At the r2SCAN+rVV10 level, the reaction Ge-S + H2O → Ge-OH + H-S of one molecule with one Ge-S bond in GeS$_{2}$ in the amorphous state (one representative site, d(Ge–S) = 2.22 Å, ∠Ge–S–Ge = 100°, attacked Ge bound to 4 S, leaving S to 2 Ge) (remark: not checked against measurements; a learned potential made the glass) shows a reactant complex energy with respect to the isolated molecule and the empty glass of -0.31 eV. At the rev-vdW-DF2 on r2SCAN+rVV10 geometries level, the reaction Si-O + NH3 → Si-NH2 + H-O of one molecule with one Si-O bond in amorphous silicon oxycarbide with 9% C and no H (modelled as Si42C10O64) (at one 1.61 Å bond picked as typical, with the attacked Si bonded to 4 O, and the leaving O to 2 Si at an angle of 122° to the bond) (remark: not checked against measurements; the glass is a bond-switching model) shows a reactant complex energy with respect to the isolated molecule and the empty glass of -0.36 eV. According to r2SCAN on r2SCAN+rVV10 geometries, the reaction Si-O + HCl → Si-Cl + H-O of one molecule with one Si-O bond in P-doped amorphous SiO2 (PSG) with eight Si atoms for every P atom (simulation cell Si$_{32}$P$_{4}$O$_{74}$) (scissile bond of 1.63 Å chosen to give a low-energy product, attacked Si center 4-fold coordinated by O, departing O 2-fold by Si with a bond angle of 137°) (remark: not checked against measurements; the glass is a bond-switching model; the starting state may be no true minimum) has a reactant complex energy with respect to the isolated molecule and the empty glass of -0.17 eV. According to r2SCAN+rVV10, the reaction Si-O + H2O → Si-OH + H-O of one molecule with one Si-O bond in organosilicate glass (SiCOH) with two methyl groups to three Si (modelled as Si27C18O45H54) (at one 1.61 Å bond picked as typical, with the attacked Si bonded to 4 O, and the leaving O to 2 Si at an angle of 145° to the bond) (remark: not checked against measurements; the glass is a bond-switching model) has a reactant complex energy with respect to the isolated molecule and the empty glass of -0.48 eV. According to rev-vdW-DF2 on r2SCAN+rVV10 geometries, the reaction Si-O + HCl → Si-Cl + H-O of one molecule with one Si-O bond in organosilicate glass (SiCOH) with CH3/Si = 1 (Si$_{22}$C$_{22}$O$_{33}$H$_{66}$ model) (one typical bond, r = 1.61 Å, θ(Si–O–Si) = 149°, nearest neighbors of attacked Si: 3 O and 1 C, of leaving O: 2 Si) (remark: not checked against measurements; the glass is a bond-switching model) has a reactant complex energy with respect to the isolated molecule and the empty glass of -0.49 eV. According to rev-vdW-DF2 on r2SCAN+rVV10 geometries, the reaction Si-O + NH3 → Si-NH2 + H-O of one molecule with one Si-O bond in amorphous Si$_{40}$O$_{70}$ (SiOₓ, x = 1.75) (for one 1.63 Å Si–O bond chosen for its low-energy transition state, attacked Si coordinated by 4 O, leaving O by 2 Si, Si–O–Si angle 140°) (remark: not checked against measurements; the glass is a bond-switching model) has a reactant complex energy with respect to the isolated molecule and the empty glass of -0.63 eV. At the r2SCAN+rVV10 level, the reaction Si-CH3 + HF → Si-F + CH4 of one molecule with one Si-CH3 bond in methylated silica glass (SiCOH) with three Si atoms per methyl group (simulation cell Si$_{30}$C$_{10}$O$_{55}$H$_{30}$) (attack on Si bonded to 3 O and 1 C, cleaving one 1.84 Å bond to C that carries 3 H and 1 Si, at 110°, 111° and 112° to that bond, site chosen for low TS energy) (remark: not checked against measurements; the glass is a bond-switching model) shows a reactant complex energy with respect to the isolated molecule and the empty glass of -0.42 eV. At the r2SCAN+rVV10 level, the reaction Si-O + HF → Si-F + H-O of one molecule with one Si-O bond in a-SiO$_{2}$ with OH:Si = 1:6 (Si$_{36}$O$_{75}$H$_{6}$ cell) (one representative site, d(Si–O) = 1.62 Å, ∠Si–O–Si = 131°, attacked Si bound to 4 O, leaving O to 2 Si) (remark: not checked against measurements; the glass is a bond-switching model) shows a reactant complex energy with respect to the isolated molecule and the empty glass of 0.17 eV.